LAK on r²SCAN geometries gives a Zn atom (neighbours O at 1.98, 2.05, 2.09 and 2.33 Å; H at 1.74 Å; nearest metal In at 3.10 Å; 1.74 Å from the defect) at interstitial H (charge -1; as H on metal; nearest metals Zn at 1.7 Å, In at 2.0 Å, Zn at 2.1 Å, Ga at 2.7 Å and Ga at 3.4 Å) in a-InGaZnO4 (cooling rate 270 K/ps) (remark: such values missed their lab check; a learned potential made the glass; usually not the lowest form at this charge; the sign means little, as η is near 1) an electric quadrupole interaction constant C_Q(⁶⁷Zn) of -20.6 MHz and a η (EFG) of 0.95.